DFT results

Compound & Symmetry & Case & Method & Remark & Result \\
\hline
RbCaCl3 & P4/mbm & - & LDA & doubtful: it includes the strain energy of another functional's geometry & enthalpy of formation -2.4 eV atom⁻¹ \\
NiTeS$_{2}$ & #166 & neutral vacant Te site, 28-atom simulation cell, with respect to the elemental phases & LDA & doubtful: it includes the strain energy of another functional's geometry & defect formation energy 0.0 eV \\
Ag$_{2}$PdF$_{5}$ & #2 & neutral vacant Ag site, 32-atom simulation cell, with respect to the elemental phases & r2SCAN+D3(BJ)-ATM & - & defect formation energy 0.7 eV \\
Cr$_{4}$Mo$_{3}$V$_{2}$ & #164 & (10-10) surface plane, 3.6 Å thick film & LDA & - & E$_{vac}$ − E$_{F}$ 4.3 eV \\
RhCs$_{4}$O$_{4}$ & #12 & (010) surface plane, 9.9 Å thick film & AM05 & - & ionization energy 2.6 eV \\
Sc$_{7}$Cl$_{12}$ & #148 & Y-for-Sc substitution (6-fold site), 1 of 14 replaced & BLYP & - & near-Fermi-level density of states (DOS, window half-width ≈ 0.4 eV) 0.745 states/eV per atom \\
TiCdTeO$_{6}$ & #149 & - & MACE-MPA-0+D3(BJ) (machine-learned potential) & - & lowest optical-branch frequency at the BZ center (negative for an imaginary mode) 100.7 cm-1 \\
Ga$_{4}$NPAs$_{2}$ & #115 & neutral As on the P site, 32-atom simulation cell & r2SCAN+D4 & - & calculated widest gap in the density of states around E$_{F}$ 0.382 eV; calculated occupied-unoccupied gap 0.382 eV \\
Ru$_{5}$Mo$_{3}$ & #187 & - & HSE06 & - & near-Fermi-level density of states (DOS, window half-width ≈ 0.4 eV) 0.730 states/eV per atom \\
NiCuSrP$_{2}$ & #119 & (100) surface plane, 8.0 Å thick film & PBEsol & - & γ$_{surf}$ 1.1 J m⁻² \\
zirconium titanate (ZrTiO$_{4}$) & #13 & Y-for-Zr substitution, 1 of 4 replaced & PET-OMat-S (machine-learned potential) & - & substitutional energy 1.6 eV \\
AuCuRb$_{2}$Cl$_{6}$ & #139 & (100) surface plane, 7.0 Å thick film & PBEsol & - & γ$_{surf}$ 0.1 J m⁻² \\